First-principles data

The reaction GeH4 → GeH3* + H* (with the H going to the surface's O, opening one of the surface's Si-O bonds) on OH-terminated amorphous SiO2 (4.1 OH nm⁻²) (1.45 nm² cell) was studied in rev-vdW-DF2//r2SCAN+rVV10 (remark: r2SCAN+rVV10 missed its lab check on barriers; one patch of a glass that a learned potential made; the reference surface relaxed to a lower form; the slab has a lower form), where its energy barrier with respect to the adsorbed state equals 2.37 eV and its apparent barrier (transition state vs. separated reactants) equals 2.08 eV.

Within r2SCAN on HSE06 geometries, the S_Si defect in diamond cubic Si (charge +1, spin 1/2, about C3v symmetry, nucleus: S with 4 Si at 2.42 to 2.46 Å, part of the defect, 2.45 Å from the atom with the most spin) is found to have a ³³S NQCC of -0.43 MHz and a net spin within the atom's Voronoi cell of 0.036 electrons.

Within harmonic transition-state theory on r2SCAN+rVV10//rev-vdW-DF2, the reaction HCOOH* → CHOH* + O* on Rh(111) precovered with 9.9 CO per nm² (1.01 nm² cell) (remark: the same calculation in rev-vdW-DF2 missed its lab check on clean surfaces' barriers; the barrier may be too high, as the path starts above the reactants' lowest state; the slab's lower magnetic state isn't used) is found to have a log10(k1/s⁻¹), forward step, T = 200 °C of -9.2, a log10(k1/s⁻¹), forward step, T = 300 °C of -5.6, a log10(k1/s⁻¹), forward step, T = 400 °C of -3.1, a log₁₀(k_−1/s⁻¹), reverse step, per site with θ = 1 for each reacting adsorbate, T = 300 °C of 3.1 and a log10(reaction probability per collision from the gas) at 300 °C, site blocking by the layer ignored of -12.7.

Within r2SCAN on PBEsol geometries, W lattice sites left vacant at random in Al5W (#182) (6.2 per 100 lattice sites, or 38% of the W sites) is found to have an approx. Al share of PDOS(EF) of 48 % and an approx. W share of PDOS(EF) of 52 %.

the unimolecular decomposition of CuHF(g) to CuH(g) and F(g) was studied in PBE0-D3(BJ)//ωB97X-D3(BJ) (remark: not checked against measurements), where its dissociation energy at 0 K equals 3.32 eV.

gaseous AlHBr (name: bromohydridoaluminium) was studied in r2SCAN-D4//ωB97X-D3(BJ), where its adiabatic ionisation energy equals 7.46 eV.

wurtzite GaN co-doped with Ca (8.33% of cation sites) and Ge (8.33% of cation sites) (stress-free, one quasi-random Ga40Ca4Ge4N48 cell, lowest unconstrained path found for polarization reversal in 48 formula units) was studied in r2SCAN+rVV10, where its V/N_cation at the transition state equals 23.99 Å3, its c/a (TS) equals 1.645 and its calculated Eg (at the transition state) equals 1.78 eV.

The ligand transfer F* + HCl → Cl* + HF, which hands Cl to the added Hf atom (originally bonded to 6 F) on HfF4(100) carrying one additional HfF4 formula unit (1.52 nm² cell) was studied in RPBE//r2SCAN+rVV10 (remark: r2SCAN+rVV10 missed its lab check on barriers), where its reaction barrier with respect to the adsorbed reactant equals 0.42 eV, its energy of the transition state relative to the isolated reactants equals 0.33 eV, its barrier for the reverse step, starting from the adsorbed products equals 0.12 eV and its overall barrier including desorption (largest rise from any state to a later one) equals 0.43 eV.

Within DFT-HSE06, Zn on Ba's site in tetragonal BaTiO3 (P4mm) (with the pure elements as reservoirs) (remark: the perfect host is probably unstable at 0 K; not checked against measurements) is found to have a formation energy with the Fermi level at midgap of 4.69 eV, a defect charge state q (EF at midgap) of 0.00 e, a formation energy E_f of the defect with charge +4 for a Fermi level at the top of the valence band of 2.72 eV, a formation energy E_f of the defect with charge +3 for a Fermi level at the top of the valence band of 2.92 eV, a formation energy E_f of the defect with charge +2 for a Fermi level at the top of the valence band of 3.50 eV and a formation energy E_f of the defect with charge 0 for a Fermi level at the top of the valence band of 4.69 eV.

a single H2O inserted as an intact molecule or an OH pair into a low-density (4.75 g/cm³) a-InGaZnO4 model (at a site beside a void where it rests at charge 0 as two hydroxyls, with O bonded to Zn at 2.08 Å, In at 2.22 Å, Zn at 2.23 Å, and O bonded to Zn at 2.01 Å, In at 2.36 Å, In at 2.37 Å) was studied in HSE06 (relaxed in HSE06) (remark: a learned potential made the glass; not checked against measurements, and a related check on crystals missed; one site in one model), where its relative energy of the two-OH form (intact molecule taken as zero) equals -0.48 eV.

Within r2SCAN+rVV10, one N2 molecule in non-crystalline AlN (at one cell's lowest site, centred 2.27 Å from the nearest atom of the undisturbed glass, closest contact N to Al 2.11 Å, at rest) (remark: a learned potential made the glass; for the intact gas, which may also react with the glass; the gas is partly an ion, which semilocal DFT favours) is found to have a Bader charge q_mol of the molecule of -0.52 e, a molecular bond length of 1.132 Å, a largest atomic displacement u_max (glass atoms only) of 0.22 Å and a host strain energy of 0.44 eV.

Within DFT-HSE06, the C_O defect in ferroelectric orthorhombic HfO2 (charge -1, spin 1/2, on the O site with 4 Hf at a mean 2.18 Å, about C1 symmetry, nucleus: O with 3 Hf at 2.02 to 2.16 Å, 2.84 Å from the atom with the most spin) (remark: the electron may be partly the host's own) is found to have an isotropic hyperfine interaction with the oxygen-17 nucleus of -6.23 MHz, an axial component of the ¹⁷O hyperfine tensor, (A∥ − A_iso)/2 of -2.50 MHz, a ¹⁷O NQCC of 1.79 MHz, an EFG asymmetry (Vxx − Vyy)/Vzz of 0.47, a net spin within the atom's Voronoi cell of 0.014 electrons and a local s-channel spin population (PAW-sphere projection) of 0.001 electrons.

Within DFT-r2SCAN, the Σ3 (77-8)/(-1-14)[1-10] asymmetric tilt grain boundary in bcc W (remark: not checked against measurements) is found to have a work of separation W_sep to relaxed, clean crystal surfaces of 6.64 J/m^2 and a work of separation of the perfect crystal along the grain boundary planes of 7.93 J/m^2.

antiperovskite Ca3TlN (r2SCAN structure) was studied in LAK, where its ⟨vF⟩ equals 5.30 ×10⁵ m/s.

Within RPBE//rev-vdW-DF2, the reaction IrCl* → Ir* + Cl* on Ir(111) precovered with 7.8 CO per nm² (1.03 nm² cell) (remark: the layer rearranges into a higher form than its reference, and a lower one may exist) is found to have an activation barrier relative to the adsorbed reactant of 1.87 eV, an activation energy of the reverse reaction from the separately adsorbed products of 0.74 eV and a difference in gas-referenced transition-state energy between the covered and clean surfaces (covered − clean) of 1.54 eV.

Within a mean-field microkinetic model on RPBE//rev-vdW-DF2 (worse than guessing on published processes), thermal ALD of Al3Sc on Al/Sc-terminated Al3Sc(111) from ScI3, then Al(C2H5)3 (doses: 10 Pa for 2 s then 100 Pa for 10 s, with 5 s purges) (remark: this model missed its lab check; no growth of Al3Sc; that may be false, as this functional puts deposition too far uphill; not yet steady) is found to have a net Al GPC at 200 °C of 0.00 atoms/nm², a net Sc GPC at 200 °C of 0.0076 atoms/nm², a net Al GPC at 300 °C of 0.0068 atoms/nm², a net Sc GPC at 300 °C of 0.017 atoms/nm², a net Al GPC at 400 °C of 0.050 atoms/nm² and a net Sc GPC at 400 °C of 0.024 atoms/nm².

the second intermediate in the aqueous cleavage of the Si-N bond of Si(NH2)2F-NHSiH3 (a cluster model of silicon nitride) by acid hydrolysis with H3O⁺ (3 further explicit waters, etchant at 1 mol/L, associative path; at this point: adduct) was studied in ωB97M-V/SMD//B3LYP-D4, where its bond order (Wiberg) of the Si–N linkage to the departing fragment equals 0.77, its IAO partial charge of the central Si equals 1.82 e, its IAO partial charge of the leaving nitrogen atom equals -1.19 e and its Wiberg bond index (WBI) for the new Si-O bond equals 0.67.

An In atom (bonded to 5 O and 1 H; to 6 O without the defect; 1.98 Å from the defect) at an O vacancy holding one H (charge +1; as H on metal; the missing O was bonded to 2 In and 1 Ga; nearest metals Ga at 1.9 Å, In at 2.0 Å, In at 2.1 Å, Ga at 3.4 Å and In at 3.6 Å) in amorphous ternary oxide containing indium and gallium in a mole ratio of 2 to 1 was studied in DFT-r2SCAN (remark: such values missed their lab check, which had only other elements; a learned potential made the glass; the sign means little, as η is near 1), where its ¹¹⁵In nuclear quadrupole coupling constant (C_Q) equals -270 MHz and its electric-field-gradient (EFG) asymmetry η equals 0.95.

Within HSE06 on r2SCAN+rVV10 geometries, HfO2 (polar orthorhombic, No. 29) doped with Y and Ta on 12.5% and 12.5% of the cation sites respectively (stress-free, one quasi-random Hf24Y4Ta4O64 cell, uniform polarization reversal through the tetragonal structure) (remark: not checked against measurements) is found to have an energy barrier for polarization reversal of 53.3 meV per formula unit.

Within ωB97M-V//ωB97X-D3(BJ), gaseous Mo(CO)4(NMe3)⁺ (rearranged, cation of: tetracarbonyl(trimethylamine)molybdenum) is found to have a ground-state multiplicity of 2.

Within DFT-r2SCAN, Ru on Zr's site in ZrO2 (P42/nmc) (remark: the spin is unsure) is found to have a number of unpaired spins in charge state +4 of 2, a number of unpaired spins in charge state +2 of 2, a number of unpaired spins in charge state +1 of 3, a number of unpaired spins in charge state -1 of 1, a number of unpaired spins in charge state -4 of 0.0 and a Ru local moment for q = +4 (PAW sphere) of 1.26 μ_B.

Within r2SCAN+rVV10, CO adsorbed on a bare Cu2O(111) slab (coverage 0.81 per nm², intact) (remark: distant slab atoms move, so it may depend on the cell's size; the surface is metastable, as it has a lower form) is found to have a surface deformation energy of 0.29 eV, a distortion energy of the adsorbate, E_dist,ads of 0.00 eV, an interaction term of the adsorption energy, with adsorbate and surface in their deformed geometries of -1.88 eV, a nonlocal dispersion contribution to the adsorption energy of -0.11 eV, a ΔZPVE upon adsorption of 0.07 eV and a maximum harmonic frequency of the adsorbate of 2144 cm-1.

An O atom (bonded to 2 In, 1 Ga and 1 Zn; 3.82 Å from the defect) at interstitial H (charge -1; as a hydroxyl; nearest metals In at 2.5 Å, In at 2.7 Å, Ga at 2.8 Å, In at 2.8 Å and In at 2.9 Å) in amorphous In-Ga-Zn oxide (In:Ga:Zn = 2:2:1) was studied in DFT-r2SCAN (remark: not checked against measurements; a learned potential made the glass; metals trap two of the electrons, and in HSE06 such forms are almost never as stable as charge +1; without the cell's charged background, about 0.2 eV higher per unit of positive charge; with the core hole its sign may differ), where its ΔEB(O 1s, initial state) with respect to the pristine-film O average equals -0.14 eV and its initial-state contribution to the O 1s binding energy shift, referenced to the same atom with no defect present equals 0.04 eV.

the elementary step CH3NC(CH3)N* + O* → CH3C(N)NCH2* + OH* on Cu(111) was studied in r2SCAN+rVV10//rev-vdW-DF2 (remark: the same calculation in rev-vdW-DF2 missed its lab check), where its barrier height from the separately adsorbed reactants equals 0.84 eV.